r²SCAN+rVV10 gives a surface Al atom (bonded to 9 Al, and to C of the adsorbate; level with the adsorbate-free surface's top heavy atom) beside the adsorbed product of the step Ru(dmbd)(CO)3 → Ru(dmbd)(CO)2* + CO* (dmbd = 2,3-dimethylbutadiene) on pristine aluminum (111) substrate (at a coverage of 0.91/nm²) (remark: the product may have lower forms) a smallest bond length d(Al–Al) of 2.82 Å, a longest Al–Al bond of 2.88 Å and a distance from surface Al to the bonded C atom of the adsorbate of 2.00 Å.